compound	space group	system	method	result
ReFePdNi5	No. 123	-	AM05	net spin moment 0.56 Bohr magnetons per atom
HfS2	-	sheet, on the lattice of HfSe2	DFT-HSE06	E_vac − E_CBM 4.70 eV